Simulation summary

Formula, Case, Method, Theoretical band gap [eV]
SiO2, "(010) film, about 9 Å thick", DFT (LDA), 1.58